formula, space group, case, functional, remark, result
Al, Fm-3m, "under a constant hydrostatic tension of 2 GPa, in tension along [100], other stresses relaxed, stress and strain counted from the hydrostatic state", r2SCAN, past the first instability in r2SCAN, transverse strain along [010] at 35% tensile strain -4.1 %
a-InGaZnO4 (cooling rate 3 K/ps), -, "O atom (bonded to 2 In, 1 Ga and 1 Zn; 2.66 Å from the defect) at interstitial H (charge +1; as a hydroxyl; nearest metals Zn at 2.4 Å, Zn at 2.4 Å, In at 2.6 Å, Zn at 2.7 Å and In at 2.9 Å)", r2SCAN, such values missed their lab check; a learned potential made the glass, ¹⁷O C_Q -2.61 MHz; EFG tensor asymmetry 0.11
gaseous InHEt⁻, -, "singlet, anion of: ethylhydridoindium", ωB97X-D3(BJ), -, Hirshfeld charge of the indium atom -0.25 e; partial charge (Hirshfeld) of the lone H on central In -0.29 e; net Hirshfeld charge on the Et ligand -0.46 e
surface reaction MoCl5(ads) + SiH3(ads) → MoCl4(ads) + SiH3Cl(ads) on Si-terminated Mo3Si(110), -, -, optB88-vdW//rev-vdW-DF2, this method puts whole depositions too far uphill, reaction energy with each species adsorbed separately -0.58 eV
clean Y2O3(111) slab with the bixbyite structure, -, "reaction Y* + WF6(g) → [1 W in Y's place, with 3 F adsorbed]* + YF3(g) at a top Y atom (originally bonded to 5 O), 1.94 nm² cell", r2SCAN+rVV10, not checked against measurements, conversion reaction energy -4.83 eV
"Mn–Te pair (neutral atoms, isolated)", -, "lowest electronic state found, spin-unrestricted", scalar-relativistic PBE0, unlike r2SCAN's, net unpaired electron count at an internuclear distance of 0.35 Å 3; net unpaired electron count at an internuclear distance of 1 Å 1
Ni in place of one Si atom 2.5 Å below the Ni/Si-terminated NiSi(111) surface, -, axes b < a < c, r2SCAN+rVV10 on rescaled rev-vdW-DF2 geometries, "the same calculation in rev-vdW-DF2 missed its lab check on pure metals; a whole plane shifted sideways, so it may depend on the slab's size; metastable, as a structure with a displaced host atom lies lower", "substitutional incorporation energy of Ni from its ferromagnetic elemental solid, with the displaced Si placed in solid Si 1.49 eV; segregation energy ΔE_seg referenced to a like site 4.9 Å beneath the surface (negative values favour this site) -0.09 eV"
H3PO4 attack on SiH3-OH in water with cleavage of the Si-O bond, -, "3 further explicit waters, etchant at 1 mol/L, associative path", r2SCAN-D4/SMD//B3LYP-D4, this method missed its lab check; the change with temperature is unreliable, log10 of the pseudo-first-order Eyring rate constant per bond in s⁻¹ at 80 °C and 1 mol/L etchant 3.7; log10 of the pseudo-first-order Eyring rate constant per bond in s⁻¹ at 160 °C and 1 mol/L etchant 3.7
gaseous Mo(C2H4)(CO)3, -, name: tricarbonyl(ethylene)molybdenum, ωB97M-V without VV10//ωB97X-D3(BJ), -, dipole moment μ 4.88 D
diffusion of Si in bulk bcc Mo, -, -, r2SCAN, this method missed its lab check, "Ea (diffusion, incl. any defect formation) 4.24 eV"
gaseous Ge(NH2)2(NMe2)2, -, -, PBE0-D3(BJ), -, "shortest Ge-N distance, centre to ligand 1.826 Å; longest Ge–N distance from central atom to ligand 1.831 Å; central Ge atomic charge from intrinsic atomic orbitals 1.34 e; atoms-in-molecules (AIM) charge of the central Ge atom 2.20 e"
gas-phase ion-pair formation e⁻ + Mg(OH)(OEt) → Mg(OEt)⁺ + OH⁻ + e⁻, -, -, PBE0-D3(BJ)//ωB97X-D3(BJ), not checked against measurements, 0 K thermochemical threshold energy 10.16 eV
"(2,4-dimethylpentadienyl)(ethylcyclopentadienyl)ruthenium adsorbed on Si0.5Ge0.5(100)-(2×1), with one H on each dimer atom", -, "coverage 0.82 per nm², intact", rev-vdW-DF2//r2SCAN+rVV10, not checked against measurements; one random arrangement of the alloy, adsorption energy (negative if bound) -0.56 eV
Ag2ScAl, Fm-3m, -, r2SCAN + Boltzmann transport, this method missed its lab check, phonon contribution to the electrical resistivity at 295 K 17.3 μΩ·cm; phonon contribution to the electrical resistivity at 373 K 22.1 μΩ·cm; phonon contribution to the electrical resistivity at 673 K 40.0 μΩ·cm
gas-phase ligand exchange Nb((CH3)3CN)(N(CH3)2)3 + AlH3 → NbH((CH3)3CN)(N(CH3)2)2 + AlH2(N(CH3)2), -, -, ωB97M-V//ωB97X-D3(BJ), not checked against measurements, singlet TS enthalpy at 298 K with respect to the isolated reactants (step 2 of 2) -116.0 kJ/mol
h-BN-like layered hexagonal GaN (layers held flat), -, stress-free, r2SCAN+rVV10, -, ECN of Ga 3.4; average bond length lav of Ga 1.932 Å; ECN of N 3.4; average bond length lav of N 1.932 Å
"V–Cs pair (neutral atoms, isolated)", -, "lowest electronic state found, head-on collision, by centre-of-mass energy", scalar-relativistic PBE0, not checked against measurements, closest-approach distance at 1000 eV 0.616 Å; closest-approach distance at 3000 eV 0.4368 Å
vapor-phase oxidative addition (OA) step Co(CO)2(NO) + Si2H6 → Co(SiH3)2(CO)2(NO), -, -, transition-state theory with Eckart tunneling on ωB97M-V//ωB97X-D3(BJ), "this method missed its lab check on rates; spin-contaminated; overstated, as the saddle lies below the reactants; may be far slower at low pressure", base-10 logarithm of the limiting high-pressure rate constant k∞ in cm³ molecule⁻¹ s⁻¹ at 100 °C -15.8; base-10 logarithm of the limiting high-pressure rate constant k∞ in cm³ molecule⁻¹ s⁻¹ at 200 °C -15.8; base-10 logarithm of the limiting high-pressure rate constant k∞ in cm³ molecule⁻¹ s⁻¹ at 300 °C -15.7; base-10 logarithm of the limiting high-pressure rate constant k∞ in cm³ molecule⁻¹ s⁻¹ at 400 °C -15.7
α-cristobalite SiO2(101) surface with a single-silanol density of 4.9 nm⁻², -, "reaction O-MoCl4* + iPrOH → O-MoCl3(OiPr)* + HCl (co-reactant's ligand exchange; following O-H* + MoCl5 → O-MoCl4* + HCl; the grafted Mo is bonded to one O of the surface), 1.63 nm² cell", transition-state theory on rev-vdW-DF2//r2SCAN+rVV10, r2SCAN+rVV10 missed its lab check on barriers; the products lie above the transition state, log10 of the rate constant in s⁻¹ from the adsorbed state at 100 °C 3.9; log10 of the rate constant in s⁻¹ from the adsorbed state at 200 °C 5.6; log10 of the rate constant in s⁻¹ from the adsorbed state at 300 °C 6.8; log10 of the rate constant in s⁻¹ from the adsorbed state at 400 °C 7.6
InP (F-43m) with Bi replacing 3.12% of the P atoms (6.1×10²⁰ cm⁻³), -, "periodic array of neutral dopants, at the undoped r2SCAN+rVV10 lattice, no spin-orbit coupling", LAK on r2SCAN geometries, not checked against measurements, "energy shift of the top of the valence band on doping, with the cores of the host atoms lined up 0.150 eV; fraction of spectral weight preserved at the valence band edge 83 %; Bi contribution to the valence band maximum 12 %; conduction-band shift ΔEc relative to the undoped crystal, aligned at the host cores 0.006 eV; CBM spectral weight 97 %; Bi contribution to the conduction band minimum 0.8 %"
the reaction NH2* + O* → NH* + OH* on Pt(111), -, -, RPBE//rev-vdW-DF2, not checked against measurements, reaction energy with each species adsorbed separately -0.08 eV
AlN, P6_3mc, "ordered B-for-Al substitution (1 per 6 Al sites), wurtzite structure, neutral Al5BN6 cell of symmetry P31m", RPBE, -, average cell edge a reduced to the host unit cell 3.061 Å; c_avg (host-cell basis) 4.890 Å
a free-standing (001) film of 8 cation layers cut from polar orthorhombic (Pca21) Hf0.5Zr0.5O2, -, "polar axis c, Hf and Zr in alternate planes, with 1 × (OH⁻ added on the positive face and H⁺ added on the negative face) per 26 Å² cell", HSE06 on r2SCAN+rVV10 geometries, not checked against measurements, "γ_surf (mean of both faces, relative to the crystal and free H2O at 0 K) 1.2 J/m2; energy measured from the monoclinic (P21/c) bulk and a reservoir of free H2O at 0 K 317.9 meV per cation; bulk energy of the parent phase with respect to monoclinic P21/c bulk 67.1 meV per cation"
clean (0001) facet of Ru, -, "reaction HfCpCl3 → C5H4Cl3Hf* + H* (by C-H scission; HfCpCl3 = trichloro(cyclopentadienyl)hafnium) at a full inhibitor layer of aniline (bound by aniline → C6H6N* + ½ H2; 1.9 per nm²), 1.57 nm² cell", rev-vdW-DF2//r2SCAN+rVV10, not checked against measurements, "energy of the transition state with respect to the separated reactants -1.02 eV; Ea from the adsorbed state 1.13 eV; transition-state destabilization by the inhibitor (positive if raised), inhibited minus uninhibited surface at their respective best sites 0.95 eV; reaction energy from the separated reactants to the adsorbed products -1.51 eV"
W, Im-3m, "isolated 0.48 nm thick (100) slab, 3 atomic layers", r2SCAN, "not checked against measurements; magnetic here, unlike the bulk, perhaps spuriously", energy per atom relative to the bulk crystal at 0 K 1.876 eV per atom; effective surface energy γ_eff at 0 K (excess energy per nominal area) 4.48 J/m2
Pd2Si, P-62m, "isolated 0.32 nm thick (11-20) slab, 5 atomic layers, unlike faces with the top one Pd-terminated and cut 0.44 Å above the next Pd layer", PBEsol + non-self-consistent spin-orbit coupling on rescaled r2SCAN geometries, -, density of states at the Fermi level 0.476 states/(eV atom)
"short-circuited ZrB2/wz-Al0.75Sc0.25N/ZrB2 heterostructure (Zr-terminated electrodes, all layers (0001)-oriented)", -, "8 cation planes thick, ordered alloy with zigzag chains of the rarer cation, AlB2-type ZrB2 strained to fit the film, abrupt single-domain model", PBEsol on r2SCAN+rVV10 geometries, "the same calculation in r2SCAN+rVV10 missed its lab check; carriers spilled into the film in r2SCAN+rVV10, so barriers and fields reflect a pinned band edge, not the interface; includes any change in the interface's bonding", change in electron barrier height on polarisation reversal (pointing away from the electrode minus towards it) -1.76 eV
fivefold site of ScF3(100), -, "ligand transfer F* + BCl3 → Cl* + BFCl2, which hands Cl to a top Sc atom (originally bonded to 5 F), 1.62 nm² cell", ωB97M-V//r2SCAN+rVV10, r2SCAN+rVV10 missed its lab check on barriers; a higher saddle may lie on the way; a lower path may exist; the saddle covers only a later part of the step, ETS − E_separated reactants -1.04 eV
"aqueous-phase reaction SiH2(OH)-Si(SiH3)(GeH3)2 + F⁻ (Si–Si cleavage, SiGe cluster model)", -, "3 further explicit waters, etchant at 1 mol/L, associative path", LC-ωPBE-D3(BJ)/SMD//B3LYP-D4, this method missed its lab check; the change with temperature is unreliable, log10 of the pseudo-first-order Eyring rate constant per bond in s⁻¹ at 80 °C and 1 mol/L etchant 0.6
amorphous In-Ga oxide (In:Ga = 1:5), -, "O atom (bonded to 1 In and 2 Ga; 3.24 Å from the defect) at interstitial H (charge +1; as a hydroxyl; nearest metals Ga at 2.4 Å, Ga at 2.5 Å, In at 2.5 Å, Ga at 2.8 Å and Ga at 2.9 Å)", HSE06 on r2SCAN geometries, such values missed their lab check; a learned potential made the glass, ¹⁷O C_Q 5.29 MHz
organosilicate glass (SiCOH) with 25% of the bridging O atoms replaced by CH2 (Si32C16O48H32 supercell), -, "reaction Si-C + H2 → Si-H + H-C of one molecule with one Si-C bond, at one 1.86 Å bond picked as typical, with the attacked Si bonded to 2 O and 2 C, and the leaving C to 2 H and 2 Si at angles of 107°, 110° and 115° to the bond", r2SCAN+rVV10, this method missed its lab check on reaction energies; the glass is a bond-switching model, free energy change of the reaction at 25 °C with every gaseous species at 1 bar 1.44 eV; free energy change of the reaction at 400 °C with every gaseous species at 1 bar 1.91 eV; free energy change of the reaction at 900 °C with every gaseous species at 1 bar 2.55 eV
bare α-Al2O3(0001), -, "O atom (bonded to C and Ti, and to Al of the surface; one of 3 alike) of intact adsorbed Ti(OiPr)4, coverage 0.73 per nm²", r2SCAN on r2SCAN+rVV10 geometries, -, "ground-state QTAIM charge of O -1.29 e; Bader atomic charge q(O) in the core-hole final state, hole charge counted -0.78 e; Bader electrons gained by the adsorbate upon core-hole creation (overestimates the charge transfer) 0.18; max–min spread in initial-state O 1s chemical shifts among like atoms 0.36 eV"